Computed values

α-gallium mononitride, rhodium-for-gallium substitution, charge +2
functional: r2SCAN meta-GGA
displacement of Rh from the lattice site: 0.05 Å

zinc blende carborundum, rhodium-for-silicon substitution, charge +1
functional: r2SCAN meta-GGA
displacement of Rh from the lattice site: 0.00 Å